Computed values

Crystal	Symmetry	Case	Functional	Remark	Result
MnTiF6	R-3	-	LDA+U	-	net magnetic moment μ 0.62 μ_B/atom
Co4AuGa5	P4/mmm	-	r2SCAN	-	lattice parameter a 2.858 Å; lattice parameter c 15.48 Å; crystallographic density D_x 10.26 g/cm3; average nearest-neighbor distance 2.502 Å
YLuAl2O6	P-3m1	uniaxial [1-100] strain of -1%	r2SCAN	-	lattice parameter a 3.390 Å; lattice parameter c 11.48 Å; crystallographic density D_x 5.975 g/cm3; average nearest-neighbor distance 1.924 Å; shortest bond length from Al to its first coordination sphere 1.814 Å; maximum first-shell bond length around aluminum 1.968 Å
Y6In2O	Fm-3m	-	HSE06	doubtful: it includes the strain energy of another functional's geometry	formation energy -0.97 eV atom⁻¹